Computed values

* MgRbSbI₆ (#149): DFT-HSE06 volume per atom 47.0 A^3/atom